First-principles data

hybrid DFT (HSE06) run on CsKInBi (R3m), at 1 GPa finished: electron effective mass m* = 0.40 m₀